Calculated properties

According to rev-vdW-DF2//r2SCAN+rVV10, the reaction C5H5* → C5H4* + H* (ligand's decomposition on a metal; following CpH → C5H5* + H) on W(110) surface, no adsorbates or surface termination groups (1.13 nm² surface cell) (remark: not checked against measurements) has a reaction energy of -0.04 eV and a reaction energy (to the product, at the best site found) of -0.25 eV. At the LAK on r2SCAN geometries level, an O atom (bonded to 3 In; 2.60 Å from the defect) at interstitial H (charge +1; as a hydroxyl; nearest metals In at 2.7 Å, In at 2.7 Å, In at 2.7 Å, In at 3.2 Å and In at 3.2 Å) in amorphous mixed oxide of indium, gallium and zinc in the atomic proportions 10:1:1 (remark: such values missed their lab check; a learned potential made the glass; the structure isn't a minimum in HSE06; the sign means little, as η is near 1) shows a quadrupole coupling C_Q of ¹⁷O of -3.94 MHz. At the one-shot HSE06 on r2SCAN+rVV10 orbitals and geometries level, a free-standing (-111) film of 6 cation layers cut from monoclinic (P21/c) HfO2 (with 2 H2O taken up on each face, doped with 2 Y for Hf and 1 O vacancy per 44 Å² cell, dopants in the middle layers) (remark: not checked against measurements; sensitive to the arrangement of H; the k-mesh can miss a band edge) shows an ionisation energy (face with the higher vacuum level) of 7.32 eV, an ionisation energy (face with the lower vacuum level) of 6.82 eV, an electron affinity (face with the higher vacuum level) of 2.18 eV, an electron affinity (face with the lower vacuum level) of 1.68 eV and a calculated band gap (counting any surface states) of 5.1 eV. According to r2SCAN on r2SCAN+rVV10 geometries, a surface Cl atom (bonded to Al of the adsorbate; 0.5 Å below the adsorbate-free surface's top heavy atom) beside reacted AlMe3 (split into C2H6AlCl (with Cl from the slab, on Cl) and CH3 (on Si)) on Si0.5Ge0.5(100)-(2×1), with one Cl on each dimer atom (coverage 0.82 per nm²) (remark: one random arrangement of the alloy; other products may be lower) has a Bader charge of Cl (ground state) of -0.83 e and a Bader charge of Cl (with the core hole, counting its charge) of -0.07 e. At the HSE06//r2SCAN+rVV10 level, Ir₁ on bare wurtzite ZnO(10-10) (remark: the same calculation in r2SCAN+rVV10 missed its lab check on barriers; the adatom is metastable, as it's lower once it enters or rearranges the surface; it may sink or react before it hops; assumes that the spin changes freely along the path) shows a hopping diffusion barrier in the easiest direction of 0.427 eV and a hopping diffusion barrier in the second easiest direction of 1.283 eV. According to r²SCAN, Re diffusion via vacancies in W2C [No. 162] (substitutional on the W site, paired with a W vacancy, chemical potentials limited by the elemental phases or spontaneous vacancy formation, competing compounds neglected) (remark: this method missed its lab check; diffusion in real samples may be far faster) has an activation energy of diffusion with equilibrium vacancies (W-rich) of 3.92 eV and an activation energy of diffusion with equilibrium vacancies (C-rich) of 3.88 eV. At the DD-RSH-CAM level, Re_Zn in ordered Mg0.25Zn0.75Se [No. 215] (chemically ordered alloy) shows an emission width at 300 K (hole capture at charge 0) of 0.39 eV. According to r²SCAN, a free-standing 0.41 nm thick (100) film of Ta2Si [I4/mcm] (4 atomic layers, both faces Si-terminated) (remark: this method missed its lab check on elements' work functions) has a work function of 4.70 eV. At the DD-PBE0 on HSE06 geometries level, Na_Mg in MgO (charge 0, spin 1/2, about Cs symmetry, nucleus: Na with 6 O at 2.17 to 2.23 Å, part of the defect, 2.23 Å from the atom with the most spin) (remark: HSE06, which gave the structure, may spread the hole too far; its structure isn't quite that of the measured centre; the isotropic part lacks core polarization) shows an isotropic ²³Na hyperfine coupling a of -17.3 MHz and an axial ²³Na hyperfine coupling b (A∥ = a + 2b) of 4.73 MHz. According to transition-state theory on HSE06-D3(BJ)//r2SCAN+rVV10 with a ωB97M-V cluster correction, the reaction O-WF5* + glycol → O-WF4(OCH2CH2OH)* + HF (co-reactant's ligand exchange; following O-H* + WF6 → O-WF5* + HF; the grafted W is bonded to one O of the surface) on (101) face of α-cristobalite (SiO2) bearing 4.9 single silanols (≡Si–OH) per square nanometre (1.63 nm² supercell) (remark: r2SCAN+rVV10 missed its lab check on barriers) has a log10 of the rate of crossing the barrier in s⁻¹ (from the gas at 1 Torr, per free site, 200 °C) of -0.3, a log10 of the rate of crossing the barrier in s⁻¹ (from the gas at 1 Torr, per free site, 300 °C) of -0.7, a log10 of the rate of crossing the barrier in s⁻¹ (from the gas at 1 Torr, per free site, 400 °C) of -0.9, a log10 of the rate constant of crossing the barrier in s⁻¹ (from the adsorbed state, 100 °C) of -0.6, a log10 of the rate constant of crossing the barrier in s⁻¹ (from the adsorbed state, 200 °C) of 1.7 and a log10 of the rate constant of crossing the barrier in s⁻¹ (from the adsorbed state, 300 °C) of 3.2. According to r2SCAN+rVV10, the ligand transfer F* + TiCl4 → Cl* + TiFCl3, which hands Cl to a top Li atom (originally bonded to 5 F) on (100)-oriented LiF surface (1.18 nm² surface cell) has a length of the new Cl-Li bond in the product of 2.37 Å. At the r2SCAN+rVV10 level, a capacitor stack at 0 V (film: wurtzite ZnO (0001), both electrodes: Mo-terminated MoN (0001)) (8 cation planes thick, NiAs-type MoN strained to fit the film, single domain) (remark: not checked against measurements) shows a mean out-of-plane polar cation-anion offset in the bulk of 0.63 Å.